First-principles data

When cyclo[C(CHCH3)CHCHCHCH] adsorbed on Ru/Si-terminated CsCl-type RuSi(110) precovered with 12.3 Si per nm² (in-plane cell area 0.97 nm²) is calculated with optB88-vdW//rev-vdW-DF2 (remark: the same calculation in rev-vdW-DF2 missed its lab check on clean surfaces; the clean surface was searched harder than the layer), the change in adsorption energy relative to the clean surface (positive = weaker binding) is 0.00 eV.

When SiH2I2 adsorbed on Co/Si-terminated CoSi(100) precovered with 3.4 CO per nm² (1.17 nm² cell) is calculated with rev-vdW-DF2 (remark: this method missed its lab check on clean surfaces; an adsorbed state may be short-lived; an adsorbate has partly split; it may split as it lands), the change in adsorption energy relative to the clean surface (positive = weaker binding) is 0.13 eV.

When Ir(MeCp)(chd) adsorbed on Ir(211) precovered with 1.6 (MeCp) per nm² (1.82 nm² cell, chd: 1,3-cyclohexadiene) is calculated with r2SCAN+rVV10//rev-vdW-DF2 (remark: the same calculation in rev-vdW-DF2 missed its lab check on clean surfaces; an adsorbate's ring lies on the surface, and has nearly left its metal; an adsorbed state may be short-lived), the change in adsorption energy relative to the clean surface (positive = weaker binding) is 1.76 eV.

When Co(acac)3 adsorbed on Si-terminated CoSi2(111) precovered with 16.1 Si per nm² (1.49 nm² cell, acac: acetylacetonate) is calculated with optB88-vdW//rev-vdW-DF2 (remark: the same calculation in rev-vdW-DF2 missed its lab check on clean surfaces; it binds differently on the clean surface), the change in adsorption energy relative to the clean surface (positive = weaker binding) is -0.87 eV.

We ran r2SCAN+rVV10//rev-vdW-DF2 on NbF₅ adsorbed on Si-terminated NbSi₂(101̄2) precovered with 5.2 I per nm² (in-plane cell area 1.53 nm²) (remark: the same calculation in rev-vdW-DF2 missed its lab check on clean surfaces; a ligand has nearly left the adsorbed molecule; it binds differently on the clean surface) and found that its change in adsorption energy relative to the clean surface (positive = weaker binding) is 0.33 eV.

We ran rev-vdW-DF2 on TaBr5 adsorbed on Si-terminated TaSi2(10-12) precovered with 6.5 I per nm² (1.53 nm² cell) (remark: this method missed its lab check on clean surfaces; the surface itself rearranges; an adsorbed state may be short-lived; the search may have missed a lower arrangement of the layer; the clean surface was searched harder than the layer; it binds differently on the clean surface) and found that its change in adsorption energy relative to the clean surface (positive = weaker binding) is 1.55 eV.

When CH₂ on acac-precovered Ru(0001) (2.5 acac/nm²) (1.59 nm² cell, acac: acetylacetonate) is calculated with optB88-vdW//rev-vdW-DF2 (remark: the same calculation in rev-vdW-DF2 missed its lab check on clean surfaces; the clean surface's cell may differ in width), the change in adsorption energy relative to the clean surface (positive = weaker binding) is 0.20 eV.

When SiHCl₂ adsorbed on Ni/Si-terminated NiSi(111) precovered with 1.9 (EtCp) per nm² (in-plane cell area 1.54 nm²) is calculated with RPBE//rev-vdW-DF2 (remark: the same calculation in rev-vdW-DF2 missed its lab check on clean surfaces; the clean surface's cell may differ in width), the change in adsorption energy relative to the clean surface (positive = weaker binding) is 0.03 eV.

We ran r2SCAN+rVV10//rev-vdW-DF2 on SiH4 adsorbed on Si-terminated MnP-type RhSi(011) (axes b < a < c) precovered with 4.4 CH2CHCH2 per nm² (1.58 nm² cell) (remark: the same calculation in rev-vdW-DF2 missed its lab check on clean surfaces; it binds differently on the clean surface) and found that its change in adsorption energy relative to the clean surface (positive = weaker binding) is 0.26 eV.

We ran RPBE//rev-vdW-DF2 on MoO₂(acac)2 on O-precovered Mo(321) (7.8 O per nm²) (1.67 nm² cell, acac: acetylacetonate) (remark: the same calculation in rev-vdW-DF2 missed its lab check on clean surfaces; an adsorbed state may be short-lived; it binds differently on the clean surface) and found that its change in adsorption energy relative to the clean surface (positive = weaker binding) is 2.71 eV.

We ran optB88-vdW//rev-vdW-DF2 on Al(CH₃)₃ on Al-terminated Al₃Ta(110) with a preadsorbed CH₃ density of 8.6 × 10¹⁴ cm⁻² (in-plane cell area 1.4 nm²) (remark: the same calculation in rev-vdW-DF2 missed its lab check on clean surfaces; an adsorbed state may be short-lived; it may split as it lands; the layer has a lower arrangement that the search missed; it binds differently on the clean surface) and found that its change in adsorption energy relative to the clean surface (positive = weaker binding) is 0.48 eV.

When MoO₂Br₂ on Si-terminated tetragonal MoSi₂(112) in the presence of preadsorbed iodine (5.6 × 10¹⁴ atoms/cm²) (in-plane cell area 1.24 nm²) is calculated with r2SCAN+rVV10//rev-vdW-DF2 (remark: the same calculation in rev-vdW-DF2 missed its lab check on clean surfaces; the surface itself rearranges; the layer rearranges into a higher form than its reference, and a lower one may exist; an adsorbed state may be short-lived; the search may have missed a lower arrangement of the layer), the change in adsorption energy relative to the clean surface (positive = weaker binding) is 0.64 eV.